Computed values

1. Si(110) surface with each topmost Si atom bonded to one H atom, etch step (*Si)(*SiH)2SiF + H2O(g) → (*SiH)2SiF(OH) + *SiH (H2O breaking the Si-Si back bond), in-plane cell area of 1.25 nm²: HSE06-D3(BJ)//r2SCAN+rVV10 (remark: not checked against measurements) reactant adsorption energy (negative if bound) -0.21 eV, E(product) − E(separated reactants) -0.40 eV